Calculated properties

bare W(110) surface, B atom (in BCl2; bonded to 2 Cl, and to 3 W of the surface) of the adsorbed product of the step BCl3 → BCl2* + Cl*, adsorbed at an areal density of 0.88/nm² by r2SCAN ΔSCF on r2SCAN+rVV10 geometries (remark: its lab check passed, but had no case like this; the product may have lower forms) → core-level B 1s binding energy (from the Fermi level, calibrated to one measured line) 189.67 eV
bare monoclinic HfO2(001), B atom (in BF2; bonded to 2 F, and to 2 O of the surface) of reacted BF3 (split into BF2 (on Hf and O) and F (on Hf)), coverage 0.95 per nm² by HSE06 ΔSCF on r2SCAN+rVV10 geometries (remark: its lab check passed, but had no case like this; the surface is metastable, as it has a lower form; other products may be lower) → core-level B 1s binding energy (from the vacuum level of the adsorbate-free surface, calibrated to one measured line) 199.13 eV
bare Ta(110), B atom (in BH2; bonded to 2 H, and to 4 Ta of the surface) of the adsorbed product of the step BH3 → BH2* + H*, coverage 0.81 per nm² by r2SCAN ΔSCF on r2SCAN+rVV10 geometries (remark: its lab check passed, but had no case like this; the product may have lower forms) → core-level B 1s binding energy (from the Fermi level, calibrated to one measured line) 187.62 eV